Crystal & Symmetry & Case & Functional & Remark & Result \\
\hline
a-Si:H with 10 at.% H (H$_{12}$Si$_{108}$ model) & - & one N2 molecule, at one cell's lowest site, centred 2.35 Å from the nearest atom of the undisturbed glass, closest contact N to H 2.35 Å & rev-vdW-DF2 on r²SCAN+rVV10 geometries & not checked against measurements; a learned potential made the glass; for the intact gas, which may also react with the glass & solution energy (from the free gas, negative if bound) 0.07 eV \\
amorphous silicon oxycarbide with 9% C and no H (modelled as Si42C10O64) & - & one Cl2 molecule, at one cell's lowest site, centred 3.26 Å from the nearest atom of the undisturbed glass, closest contact Cl to O 3.04 Å & rev-vdW-DF2 on r²SCAN+rVV10 geometries & not checked against measurements; the glass is a bond-switching model; for the intact gas, which may also react with the glass & solution energy (from the free gas, negative if bound) -0.64 eV \\
amorphous SiO$_2$ (densified) & - & one NH3 molecule, at one cell's lowest site, centred 2.07 Å from the nearest atom of the undisturbed glass, closest contact H to O 1.91 Å & r²SCAN+rVV10 & not checked against measurements; the glass is a bond-switching model & solution energy (from the free gas, negative if bound) -0.79 eV; zero-point correction to the solution energy 0.18 eV \\
isolated Ga atom dissolved in bond-switching-generated amorphous SiO$_2$ of standard density & - & charge +2, Fermi level at mid-gap, mean over cells' lowest sites & r²SCAN+rVV10 on r²SCAN geometries & not checked against measurements; the glass is a bond-switching model & solution energy (against bulk Ga) 3.82 eV; solution energy (against a free Ga atom) 0.79 eV \\
an extra Rh atom in hydrogenated amorphous silicon nitride (SiN:H) with 20% H & - & charge 0, mean over cells' lowest sites & HSE06 on r²SCAN geometries & not checked against measurements; the glass is a bond-switching model; the glass settled further in some cells; the guest binds to a flaw of the glass in some cells & solution energy (against a free Rh atom) -3.11 eV \\
TiSi$_2$ & Fddd & point defect $\mathrm{Mo_{i}}$ & PBEsol on r²SCAN geometries & not checked against measurements; it pushes an atom of Ti off its site & solution energy (against bulk Mo) 2.91 eV \\
MoC & P$\bar{6}$m2 & point defect $\mathrm{Cu_{C}}$, rich limits set by the pure elements or spontaneous vacancies, ignoring other compounds & RPBE on r²SCAN geometries & not checked against measurements & solution energy (Mo-rich, Cu from bulk Cu) 5.08 eV; solution energy (C-rich, Cu from bulk Cu) 5.45 eV \\
a-SiCN:H with 39 at.% H (modeled as Si$_{36}$N$_{22}$C$_{28}$H$_{54}$) & - & one NH3 molecule, at one cell's lowest site, centred 2.35 Å from the nearest atom of the undisturbed glass, closest contact N to H 2.24 Å & r²SCAN+rVV10 & not checked against measurements; the glass is a bond-switching model & solution energy (from the free gas, negative if bound) -0.45 eV; zero-point correction to the solution energy 0.04 eV \\
amorphous SiO2 with one OH group to six Si (modelled as Si36O75H6) & - & one N2 molecule, at one cell's lowest site, centred 3.01 Å from the nearest atom of the undisturbed glass, closest contact N to O 3.02 Å & PBE0-D3(BJ) on r²SCAN+rVV10 geometries & not checked against measurements; the glass is a bond-switching model & solution energy (from the free gas, negative if bound) -0.22 eV \\
an extra Mo atom in amorphous Al2O3 & - & charge +3, Fermi level at mid-gap, mean over cells' lowest sites & HSE06 on r²SCAN geometries & not checked against measurements; a learned potential made the glass; the glass settled further in some cells & solution energy (against a free Mo atom) -4.04 eV \\
TiC & Fm$\bar{3}$m & point defect $\mathrm{Cu_{Ti}}$ & PBEsol on r²SCAN geometries & not checked against measurements & solution energy (against bulk Cu and bulk Ti) 6.43 eV \\
Ta & Im$\bar{3}$m & point defect $\mathrm{Al_{Ta}}$ & RPBE on r²SCAN geometries & not checked against measurements & solution energy (against bulk Al) -0.31 eV \\
non-crystalline sp² BN & - & one Xe atom, at one cell's lowest site, centred 3.09 Å from the nearest atom of the undisturbed glass, closest contact Xe to B 3.20 Å & PBE0-D3(BJ) on r²SCAN+rVV10 geometries & not checked against measurements; the glass is a bond-switching model & solution energy (from the free gas, negative if bound) -0.14 eV \\
Ta$_2$C & P$\bar{3}$m1 & point defect $\mathrm{Cu_{C}}$, rich limits set by the pure elements or spontaneous vacancies, ignoring other compounds & optB86b-vdW on r²SCAN geometries & not checked against measurements & solution energy (Ta-rich, Cu from bulk Cu) 3.80 eV; solution energy (C-rich, Cu from bulk Cu) 5.79 eV \\
interstitial Mo in amorphous W$_{50}$Si$_{20}$N$_{30}$ & - & relaxed from the largest voids, mean over sites & RPBE on r²SCAN geometries & not checked against measurements; a learned potential made the glass; the glass settled further at some sites & solution energy (against bulk Mo) 0.45 eV \\
PtAl2 & Fm-3m & N trapped at a vacancy of Al, N next to 4 Al, one Pt atom moved from its own site to a site of Al, including the vacancy's formation, N taken from N2 gas, removed Al referred to the pure element & r²SCAN+rVV10 on rescaled r²SCAN geometries & not checked against measurements & solution energy (without zero-point energy) 2.56 eV; solution energy (with zero-point energy from r2SCAN) 2.57 eV \\
RhAl & Pm$\bar{3}$m & V_Rh–C complex, C next to 4 Al and 1 Rh, including the vacancy's formation, C taken from diamond, removed Rh referred to the pure element & r²SCAN+rVV10 on rescaled r²SCAN geometries & not checked against measurements & solution energy (without zero-point energy) 5.21 eV \\
CoSi$_2$ & Fm$\bar{3}$m & point defect $\mathrm{Ge_{Si}}$ & RPBE on r²SCAN geometries & not checked against measurements & solution energy (against bulk Ge and bulk Si) 0.72 eV \\
ScAl & Pm$\bar{3}$m & V_Sc–Cl complex, Cl next to 1 Al and 4 Sc, one Al atom moved from its own site to a site of Sc, including the vacancy's formation, Cl taken from HCl with release of H2, removed Sc referred to the pure element & PBEsol on rescaled r²SCAN geometries & not checked against measurements & solution energy (without zero-point energy) 1.89 eV; solution energy (with zero-point energy from r2SCAN) 1.89 eV \\
an extra Mo atom in amorphous Zr2Al2O7 & - & charge +5, Fermi level at mid-gap, mean over cells' lowest sites & PBEsol on r²SCAN geometries & not checked against measurements; a learned potential made the glass & solution energy (against bulk Mo) 2.17 eV; solution energy (against a free Mo atom) -4.94 eV \\
Rh & Fm$\bar{3}$m & point defect $\mathrm{Li_{Rh}}$ & optB86b-vdW on r²SCAN geometries & not checked against measurements & solution energy (against bulk Li) -0.06 eV \\
one Ga interstitial in carbon-doped oxide (SiCOH) with a methyl-to-Si ratio of 1/3 & - & charge +1, Fermi level at mid-gap, mean over cells' lowest sites & r2SCAN & not checked against measurements; the glass is a bond-switching model & solution energy (against bulk Ga) 1.36 eV; solution energy (against a free Ga atom) -1.48 eV \\
Ge interstitial in carbon-doped oxide (SiCOH) with CH3:Si = 2:3 & - & charge 0, mean over cells' lowest sites & PBEsol on r²SCAN geometries & not checked against measurements; the glass is a bond-switching model & solution energy (against bulk Ge) 1.90 eV; solution energy (against a free Ge atom) -2.25 eV \\
WN & Pm$\bar{3}$m & point defect $\mathrm{Ru_{i}}$ & RPBE on r²SCAN geometries & not checked against measurements & solution energy (against bulk Ru) 1.94 eV \\